First-principles data

1. Ho2Mn2O7 (Fd-3m, #227): r2SCAN meta-GGA density 7.65 g/cm³, energy above competing phases -57 meV/atom
2. Mg31WC48 (Cm): r2SCAN meta-GGA energy of formation 0.15 eV/atom
3. CaMg40Zn7N32 (Imm2, #44), (010) facet: r2SCAN meta-GGA surface energy 1.14 J/m2
4. MgAl6O10 (Cm): r2SCAN meta-GGA electronic permittivity by r2SCAN 2.95